Calculated properties

Task: estimate the r2SCAN result for Y6Al2N (Fm-3m).
Answer: lowest antisite pair formation energy 2.43 eV

Q: What does r2SCAN+U give for rhombohedral AlFeAc$_{2}$O$_{6}$ (R$\bar{3}$)?
A: The formation enthalpy is -3.26 eV atom⁻¹.